Computed values

Within r²SCAN, Ni4ErB (space group P6/mmm) is found to have a plasma frequency ωp of 3.70 eV, an rms Fermi velocity ⟨v_F²⟩^(1/2) of 4.16 ×10⁵ m/s, a product of electrical resistivity ρ and carrier mean free path λ of 15.6 ×10⁻¹⁶ Ω m², a lowest Drude plasma frequency of 2.89 eV, a largest principal plasma frequency of 4.95 eV and a ρ × λ (best axis) of 9.12 ×10⁻¹⁶ Ω m².
PuMnLiO6 (space group P-31c) was studied in r²SCAN, where its energy above the ground-state hull equals 139 meV/atom, its atomisation energy per atom equals 4.94 eV per atom, its theoretical density equals 6.42 g/cm³ and its formation energy per atom including spin-orbit coupling equals -2.225 eV per atom.
TaCaBO5 (space group C2/c) was studied in r²SCAN, where its E_coh with spin-orbit coupling equals 6.79 eV per atom.
Within r²SCAN shifted to the HSE06 gap, Li4BiScO6 (space group C2) is found to have a refractive index (589 nm, nearly ⊥ ab plane) of 1.98, a nb(589 nm) of 2.05 and a RI at 589 nm (vibration direction 3° from a) of 2.06.
BiLa6Sb5 (space group C2/m) was studied in HSE, where its calculated energy gap including spin-orbit interaction equals 0.00 eV.
Within r²SCAN+rVV10, InSe2H (space group Pc) is found to have an average net Bader charge per In atom of 1.10 e, an average net Bader charge per H atom of -0.05 e and an average net Bader charge per Se atom of -0.53 e.
Ba2TlKF8 (space group P2/m) was studied in r²SCAN + spin-orbit coupling, where its hole-band spin splitting equals 0.00 meV, its valence-band spin-splitting constant equals 0.00 eV Å, its CB spin splitting equals 0.00 meV and its SOC-induced spin-splitting parameter α (conduction band) equals 0.00 eV Å.
CaPtIn4 (space group Cmcm) was studied in r²SCAN, where its EFG Vzz (Ca) equals 2.48 ×10²¹ V/m², its (Vxx − Vyy)/Vzz at the Ca site equals 0.17, its absolute value of the nuclear quadrupole coupling constant of calcium equals 2.45 MHz and its frequency of the uppermost Ca NQR line equals 0.523 MHz.
Within r²SCAN, CoFe (space group C2/m) is found to have a closest Fe–Co contact distance of 2.44 Å.
C15H17NO2S (space group P-1) was studied in r²SCAN+rVV10 shifted to the HSE06 gap, where its static index of refraction (electronic only) equals 1.74, its ε∞ equals 3.03, its refractive index at 589 nm equals 1.78, its Δn(λ → ∞) equals 0.242, its birefringence Δn at 589 nm equals 0.269 and its Vd equals 24.
ZnMg2Sr (space group P4/nmm) was studied in r²SCAN, where its zinc 3d occupation number per atom equals 10 and its occupied Zn 3d band center relative to the Fermi level equals -7.30 eV.
Within r²SCAN, Co2MoNb3 (space group Fmm2) is found to have an ε″ (interband, 3 eV) of 23 and an ε″ (interband, 5 eV) of 12.